Calculated properties

Rh2Ga2Sn (P-3m1) by HSE06 → incompressibility 150 GPa
TiFeNi2 (I4/mmm) by PET-OMat-S (machine-learned potential) → incompressibility 158 GPa
C14H20MnN2O10 (#2) by rVV10 → incompressibility 21 GPa
LaWO4 (C2/c) by MACE-MPA-0 (machine-learned potential) → incompressibility 122 GPa